Computed values

tetragonal Ag2ZnSnS4 in P-42c
functional: DFT (PBEsol)
remark: doubtful: the gap is so narrow that the bands may be inverted
mean electron mass: 0.07 electron masses

triclinic IBr3 in P-1, at 4 GPa
functional: rev-vdW-DF2
remark: doubtful
mean electron mass: 0.20 electron masses

gamma-nitrogen (N)
functional: vdW-DF-C09
mean electron mass: 1.21 electron masses

orthorhombic YTiNO2 in I2_12_12_1
functional: DFT (r2SCAN)
mean electron mass: 0.82 electron masses